Calculated properties

TlCoUSe3 (#63) by HSE06 hybrid DFT -> calculated minimum direct band gap 1.71 eV
Sr2LaAgSe4 (#10) by HSE06 hybrid DFT -> calculated minimum direct band gap 2.17 eV, calculated band gap in the presence of spin-orbit coupling 1.70 eV
potassium magnesium vanadate (#148) by HSE06 hybrid DFT -> calculated minimum direct band gap 5.46 eV, calculated band gap in the presence of spin-orbit coupling 5.43 eV
Sr3Be2O5 (P21/c) by HSE06 hybrid DFT -> calculated minimum direct band gap 5.52 eV, calculated band gap in the presence of spin-orbit coupling 5.45 eV
La3InS6 (#36) by HSE06 hybrid DFT -> calculated minimum direct band gap 3.26 eV, calculated band gap in the presence of spin-orbit coupling 3.25 eV
C14H22N8O12 (P-1) by HSE06 hybrid DFT -> calculated minimum direct band gap 4.24 eV, calculated band gap in the presence of spin-orbit coupling 4.20 eV
Fr2NpS3 (C2/c) by HSE06 hybrid DFT -> calculated minimum direct band gap 2.08 eV
K2CdI2Br2 (Ama2) by HSE06 hybrid DFT -> calculated minimum direct band gap 4.27 eV, calculated band gap in the presence of spin-orbit coupling 3.99 eV, calculated lowest direct bandgap including spin-orbit interaction 3.99 eV
LiTl2YCl6 (#14) by r²SCAN+rVV10 -> calculated minimum direct band gap 4.75 eV, calculated band gap in the presence of spin-orbit coupling 4.26 eV
Na2ErSbS4 (P2/m) by r2SCAN meta-GGA (remark: 4f levels left out) -> calculated minimum direct band gap 1.95 eV, calculated band gap in the presence of spin-orbit coupling 1.74 eV, calculated lowest direct bandgap including spin-orbit interaction 1.90 eV
AlSbTe3 (#11) by HSE06 hybrid DFT -> calculated minimum direct band gap 0.35 eV, calculated band gap in the presence of spin-orbit coupling 0.19 eV, calculated lowest direct bandgap including spin-orbit interaction 0.29 eV
TlDy2CuS4 (Cmcm) by HSE06 hybrid DFT (remark: 4f levels left out) -> calculated minimum direct band gap 2.14 eV, calculated band gap in the presence of spin-orbit coupling 1.68 eV, calculated lowest direct bandgap including spin-orbit interaction 2.12 eV
In2GeTe4 (#121) by HSE06 hybrid DFT -> calculated minimum direct band gap 1.39 eV, calculated band gap in the presence of spin-orbit coupling 0.28 eV, calculated lowest direct bandgap including spin-orbit interaction 1.21 eV
Cs3NdSb2O6 (P-3m1) by HSE06 hybrid DFT (remark: 4f levels left out) -> calculated minimum direct band gap 3.95 eV, calculated band gap in the presence of spin-orbit coupling 3.89 eV, calculated lowest direct bandgap including spin-orbit interaction 3.90 eV
RaThSb2 (#166) by HSE06 hybrid DFT -> calculated minimum direct band gap 0.86 eV, calculated band gap in the presence of spin-orbit coupling 0.12 eV, calculated lowest direct bandgap including spin-orbit interaction 0.51 eV
VPO4 (Cc) by HSE06 hybrid DFT -> calculated minimum direct band gap 3.61 eV